According to PBEsol ΔSCF on r²SCAN geometries, the complex formed by a calcium-for-lanthanum substitution and a silicon-for-aluminum substitution in rhombohedral AlLaO3 (charge 0, atom: Si with 6 O at 1.79 to 1.83 Å, part of the defect) (remark: such values missed their lab check; the frozen core may make Si's shifts 10 to 20% too large) has a Si 2p core-level binding energy shift relative to substitutional Si on the Al site in charge state +1 of -0.12 eV.
According to LAK on r²SCAN geometries, an In atom (bonded to 5 O; to 6 O without the defect; 2.00 Å from the defect) at an O vacancy (charge 0; the missing O was bonded to 4 In; nearest metals In at 2.0 Å, In at 2.0 Å, In at 2.5 Å, In at 2.6 Å and In at 3.3 Å) in a-InZnO (In:Zn = 2:1) (remark: such values missed their lab check, which had only other elements; a learned potential made the glass; it may ionize in a larger cell; includes a lasting rearrangement of the glass) has a ¹¹⁵In quadrupolar coupling constant C_Q of 130 MHz.
At the r²SCAN+rVV10 level, the ligand transfer O* + Hacac → O-H* + acac*, which hands acac to a top Ga atom (originally bonded to 3 O) on Ga2O3(010) (β phase, bare surface) (1.37 nm² cell) (remark: not checked against measurements; the surface is metastable, as it has a lower form) shows a reaction energy from the separated reactants to the product, in the surface's lowest form found of -3.84 eV.
At the RPBE on r²SCAN geometries level, Nb migration by the vacancy mechanism in RuTi (Pm-3m) (on Ti's site, paired with a vacancy of Ti) (remark: not checked against measurements; activation energies built on it missed their lab check) shows a migration energy for three-dimensional diffusion of 2.84 eV and an energy of the highest solute–vacancy exchange transition state above the lowest-energy solute–vacancy pair of 2.84 eV.
At the r²SCAN+rVV10//rev-vdW-DF2 level, the reaction O2* → 2 O* on Ru(0001) precovered with 5.9 CH3 per nm² (1.02 nm² cell) (remark: the same calculation in rev-vdW-DF2 missed its lab check on clean surfaces' barriers; an adsorbed state may be short-lived) shows an intrinsic activation energy of the surface step, from the adsorbed reactant of 0.11 eV.
According to DFT-r2SCAN, a Ga atom (bonded to 6 O; 3.90 Å from the defect) at an O vacancy holding one H (charge -1; as H on metal; the missing O was bonded to 1 In, 2 Ga and 1 Zn; nearest metals Ga at 1.8 Å, In at 1.9 Å, Ga at 2.3 Å, Zn at 2.3 Å and Ga at 3.5 Å) in amorphous indium gallium zinc oxide with an atomic ratio of In:Ga:Zn = 3:2:1 (remark: such values missed their lab check; a learned potential made the glass; metals trap two of the electrons, and in HSE06 such forms are almost never as stable as charge +1) has a ⁷¹Ga quadrupole coupling C_Q (eQV_zz/h) of 16.3 MHz and a quadrupole asymmetry parameter η of 0.79.
According to HSE06 on r²SCAN geometries, a Ga atom (bonded to 4 O at 1.84 to 1.87 Å) in amorphous Ga-Zn oxide (Ga:Zn = 5:1) (defect-free, quenched sample 4) (remark: such values missed their lab check; a learned potential made the glass) has a ⁷¹Ga quadrupole coupling C_Q (eQV_zz/h) of 15.1 MHz.
At the r²SCAN+rVV10 level, a C atom (in C2H7O2Si; bonded to 3 H and O) of the adsorbed product of the step O-SiMe(OMe)2* + H2O → O-SiMe(OH)(OMe)* + MeOH (earlier: SiMe(OMe)3 binds at O-H and loses OMe as MeOH) on OH-terminated amorphous SiO2 (4.1 OH nm⁻²) (coverage 0.69 per nm²) (remark: one small patch, and a learned potential made the glass; the surface is metastable, as it has a lower form; the product may have lower forms) shows a C–H bond length of 1.09 Å, a C–O bond length of 1.43 Å and a height h above the top non-H atom of the adsorbate-free slab of -0.4 Å.